First-principles data

| crystal | symmetry | system | method | remark | WF [eV] |
|---|---|---|---|---|---|
| monoclinic MoVS3Se | Cm | sheet, 1 layer | HSEsol | doubtful | 6.14 |